{"compound": "Ni3IrSi2", "space_group": "Pmc2_1, no. 26", "method": "r2SCAN meta-GGA", "resistivity times mean free path along worst axis [×10⁻¹⁶ Ω m²]": 46.3}
{"compound": "La3AuC", "space_group": "C2/m, no. 12", "method": "r2SCAN meta-GGA", "resistivity times mean free path along worst axis [×10⁻¹⁶ Ω m²]": 107}
{"compound": "NbFeNi2", "space_group": "I4/mmm, no. 139", "method": "r2SCAN meta-GGA", "resistivity times mean free path along worst axis [×10⁻¹⁶ Ω m²]": 13.5, "spin polarisation of current [%]": -6}
{"compound": "Pd5Bi2", "space_group": "Cccm, no. 66", "method": "r2SCAN meta-GGA", "resistivity times mean free path along worst axis [×10⁻¹⁶ Ω m²]": 23.6}
{"compound": "BaMg6Zn3", "space_group": "P2_1/m, no. 11", "method": "r2SCAN meta-GGA", "resistivity times mean free path along worst axis [×10⁻¹⁶ Ω m²]": 29.6}
{"compound": "Ta3Mo", "space_group": "Pmma", "method": "r2SCAN meta-GGA", "resistivity times mean free path along worst axis [×10⁻¹⁶ Ω m²]": 12.7}
{"compound": "Sc5Pd2Bi", "space_group": "I4/mcm, no. 140", "method": "r2SCAN meta-GGA", "resistivity times mean free path along worst axis [×10⁻¹⁶ Ω m²]": 43.5}
{"compound": "Sr2Ir3ZnGa4", "space_group": "P-4m2, no. 115", "method": "r2SCAN meta-GGA", "resistivity times mean free path along worst axis [×10⁻¹⁶ Ω m²]": 27.3}
{"compound": "In4SbSe3", "space_group": "I4/mmm, no. 139", "method": "r2SCAN+rVV10", "resistivity times mean free path along worst axis [×10⁻¹⁶ Ω m²]": 18.8}
{"compound": "BaSrInGa", "space_group": "Amm2, no. 38", "method": "r2SCAN meta-GGA", "resistivity times mean free path along worst axis [×10⁻¹⁶ Ω m²]": 133}
{"compound": "Pd8Se2S", "space_group": "C2/m, no. 12", "method": "r2SCAN meta-GGA", "resistivity times mean free path along worst axis [×10⁻¹⁶ Ω m²]": 39.1}
{"compound": "ZrFeCo", "space_group": "Imma, no. 74", "method": "r2SCAN meta-GGA", "resistivity times mean free path along worst axis [×10⁻¹⁶ Ω m²]": 14.5, "spin polarisation of current [%]": 27}